Calculated properties

Crystal; Symmetry; Case; Functional; Remark; Result
an O vacancy holding one H in amorphous In-Zn oxide (In:Zn = 5:1); -; -; HISS; "a learned potential made the glass; not checked against measurements; in r2SCAN it would probably ionise first at some sites"; std. dev. over sites of the lowest single-hop barrier, H from metal to hydroxyl, charge +1 0.43 eV
OsAl; Pm-3m; aluminum self-interstitial; RPBE + transition-state theory with r²SCAN vibrations; "the same calculation in r2SCAN missed its lab check on diffusion in compounds; a lower path may exist; uses lower magnetic states in which it wasn't relaxed"; log₁₀ of the defect's own diffusivity (cm²/s, not multiplied by defect concentration) at 300 °C -5.7
isolated neutral Sn–Tl atom pair; -; zero of energy at infinitely separated atoms, lowest electronic state obtained; scalar-relativistic ωB97M-V; "not checked against measurements; lacks spin-orbit coupling, which matters here"; "V(r = 1.2 Å) 145.8 eV; V(r = 1.3 Å) 94.27 eV; V(r = 1.4 Å) 61.17 eV; V(r = 1.5 Å) 39.81 eV; V(r = 1.6 Å) 25.88 eV; V(r = 1.8 Å) 10.64 eV"
amorphous HfO2 with 6.7 OH/nm²; -; reaction O-H* + Ru(EtCp)(NC4H4) → O-Ru(NC4H4)* + EtCpH (Ru(EtCp)(NC4H4) = (ethylcyclopentadienyl)(pyrrolyl)ruthenium), at a gas pressure of 10 Pa, in a 1.19 nm² simulation cell; transition-state theory on ωB97M-V//r²SCAN+rVV10; "r2SCAN+rVV10 missed its lab check on sticking probabilities; one patch of a glass that a learned potential made; with estimated vibrations"; log10[k(250 °C)/s⁻¹] for the adsorbed precursor state reacting -14.9
amorphous SiO2 with 4.1 OH per nm²; -; "N atom (in C4H12N2Zr; bonded to 2 C and Zr; one of 2 alike) of the adsorbed product of the step O-H* + O-Zr(NMe2)3* → (O)2Zr(NMe2)2* + HNMe2 (earlier: Zr(NMe2)4 binds at O-H and loses NMe2 as HNMe2), coverage 0.69 per nm²"; HSE06 ΔSCF on r²SCAN+rVV10 geometries; "its lab check passed, but had no case like this; one small patch, and a learned potential made the glass; the surface is metastable, as it has a lower form; the product may have lower forms"; EB(N 1s) (adsorbate-free surface E_vac = 0, calibrated to one experimental line) 403.50 eV
amorphous In-Ga-Zn oxide (In:Ga:Zn = 2:1:1); -; "In atom (bonded to 6 O; 3.95 Å from the defect) at interstitial H (charge +1; as a hydroxyl; nearest metals Zn at 2.5 Å, In at 2.6 Å, In at 2.7 Å, In at 2.9 Å and In at 3.2 Å)"; LAK on r²SCAN geometries; "such values missed their lab check, which had only other elements; a learned potential made the glass; the sign means little, as η is near 1"; ¹¹⁵In quadrupolar coupling constant C_Q -215 MHz
W; Im-3m; compressive loading in the [110] direction, uniaxial stress state; r2SCAN; -; "transverse strain along [001] at 0.8% compressive strain 0.2 %; transverse strain along [001] at 2% compressive strain 0.5 %; transverse strain along [001] at 4% compressive strain 1.2 %; transverse strain along [001] at 6% compressive strain 2.1 %; transverse strain along [001] at 8% compressive strain 3.2 %; transverse strain along [001] at 10% compressive strain 4.8 %"
TaSi2; P6_222; vacancy-mediated molybdenum diffusion, substituting for Ta, as a complex with a vacant Ta site; RPBE on r²SCAN geometries; "the same calculation in r2SCAN missed its lab check; an upper bound; a lower path may be missing"; Q at fixed vacancy concentration 5.29 eV